Computed values

PET-OMAD-S (machine-learned potential) predicts that Zr₂RuPt₃Si₄ (P4̄m2) (remark: without LO-TO splitting) has a maximum zone-center phonon frequency (no LO-TO splitting) of 464 cm-1.

BLYP predicts that CrFe₃ (P6̄m2) (remark: without LO-TO splitting) has a maximum zone-center phonon frequency (no LO-TO splitting) of 313 cm-1.

optB88-vdW gives K2CdPb (Cmcm) (remark: without LO-TO splitting) a maximum zone-center phonon frequency (no LO-TO splitting) of 156 cm-1.

vdW-DF3-opt1 predicts that RhCoZnAl (F-43m) (remark: without LO-TO splitting) has a maximum zone-center phonon frequency (no LO-TO splitting) of 320 cm-1.

MACE-MPA-0 (machine-learned potential) predicts that RhNi₃Cu₄ (I4/mmm) (remark: without LO-TO splitting) has a maximum zone-center phonon frequency (no LO-TO splitting) of 244 cm-1.

PET-OMat-S (machine-learned potential) predicts that HfCoAl₅ (P4/mmm) (remark: without LO-TO splitting) has a maximum zone-center phonon frequency (no LO-TO splitting) of 384 cm-1.

PBEsol predicts that Al₈Te₃Se (Amm2) (remark: without LO-TO splitting) has a maximum zone-center phonon frequency (no LO-TO splitting) of 396 cm-1.

PET-MAD-S 1.6 (machine-learned potential) gives CdGa4P4Se (R3m) (remark: without LO-TO splitting) a maximum zone-center phonon frequency (no LO-TO splitting) of 372 cm-1.

GFN1-xTB (tight binding) gives SiGe₃ (P4̄m2) (remark: without LO-TO splitting) a maximum zone-center phonon frequency (no LO-TO splitting) of 318 cm-1.

MEAM (force field) predicts that Mn₅Co (Amm2) (remark: without LO-TO splitting) has a maximum zone-center phonon frequency (no LO-TO splitting) of 241 cm-1.

PET-OMat-S (machine-learned potential) gives CoInSn (F4̄3m) (remark: without LO-TO splitting) a maximum zone-center phonon frequency (no LO-TO splitting) of 169 cm-1.

MACE-MPA-0 (machine-learned potential) predicts that Nb₂Co₂GaBi (I4̄2d) (remark: without LO-TO splitting) has a maximum zone-center phonon frequency (no LO-TO splitting) of 253 cm-1.

PBEsol predicts that Ni₃CuInBi (P6̄m2) (remark: without LO-TO splitting) has a maximum zone-center phonon frequency (no LO-TO splitting) of 218 cm-1.

SevenNet-l3i5 (machine-learned potential) gives Pb₂HgSnTe₄ (P2/m) (remark: without LO-TO splitting) a maximum zone-center phonon frequency (no LO-TO splitting) of 106 cm-1.

PET-OMat-S (machine-learned potential) predicts that Au₂Sb₃ (P6₃/mmc) (remark: without LO-TO splitting) has a maximum zone-center phonon frequency (no LO-TO splitting) of 122 cm-1.

PBEsol predicts that YBO3 (R-3c) (remark: without LO-TO splitting) has a maximum zone-center phonon frequency (no LO-TO splitting) of 1224 cm-1.

PET-OMat-S (machine-learned potential) gives CdBe₃S₃Te (R3m) (remark: without LO-TO splitting) a maximum zone-center phonon frequency (no LO-TO splitting) of 551 cm-1.

rVV10 gives C₁₀H₆Tl₂F₄N₄ (C2/m) (at p = 2 GPa) (remark: without LO-TO splitting) a maximum zone-center phonon frequency (no LO-TO splitting) of 3203 cm-1.

PBEsol gives TaW₂C (Cmmm) (remark: without LO-TO splitting) a maximum zone-center phonon frequency (no LO-TO splitting) of 794 cm-1.

rVV10 predicts that C17H10FN3O2 (P-1) (remark: without LO-TO splitting) has a maximum zone-center phonon frequency (no LO-TO splitting) of 3208 cm-1.

PET-OMAD-S (machine-learned potential) gives Be₂SnPbAs₄ (I4̄) (remark: without LO-TO splitting) a maximum zone-center phonon frequency (no LO-TO splitting) of 542 cm-1.

PBEsol gives AgLiCdSiSe₄ (I4̄) (remark: without LO-TO splitting) a maximum zone-center phonon frequency (no LO-TO splitting) of 420 cm-1.

PBEsol gives FeCuO3 (R-3) (remark: without LO-TO splitting) a maximum zone-center phonon frequency (no LO-TO splitting) of 610 cm-1.

SevenNet-l3i5 (machine-learned potential) predicts that Ce2CuO4 (I4/mmm) (remark: without LO-TO splitting) has a maximum zone-center phonon frequency (no LO-TO splitting) of 466 cm-1.

AM05 gives In₂AlP₃ (Imm2) (remark: without LO-TO splitting) a maximum zone-center phonon frequency (no LO-TO splitting) of 423 cm-1.

vdW-DF-cx gives TlHCl₂ (P2₁/m) (remark: doubtful: it relaxed to a cell whose proportions differ from the given one's by over 8%; without LO-TO splitting) a maximum zone-center phonon frequency (no LO-TO splitting) of 2118 cm-1.

optPBE-vdW predicts that Hg2ZnSTe2 (I-4m2) (remark: without LO-TO splitting) has a maximum zone-center phonon frequency (no LO-TO splitting) of 207 cm-1.

PET-MAD-S 1.6 (machine-learned potential) predicts that AuZnGa₂ (Cmcm) (remark: without LO-TO splitting) has a maximum zone-center phonon frequency (no LO-TO splitting) of 222 cm-1.

PET-MAD-S 1.6 (machine-learned potential) predicts that Ti₃VC₃N (R3m) (remark: without LO-TO splitting) has a maximum zone-center phonon frequency (no LO-TO splitting) of 700 cm-1.

PET-OMAD-S (machine-learned potential) gives Ti₄SiC₃ (P6₃/mmc) (remark: without LO-TO splitting) a maximum zone-center phonon frequency (no LO-TO splitting) of 679 cm-1.

PBEsol gives CrCu₂ (I4/mmm) (remark: not the ground state; doubtful; without LO-TO splitting) a maximum zone-center phonon frequency (no LO-TO splitting) of 274 cm-1.

PET-OMat-S (machine-learned potential) gives LiNi2As2 (I4/mmm) (remark: without LO-TO splitting) a maximum zone-center phonon frequency (no LO-TO splitting) of 249 cm-1.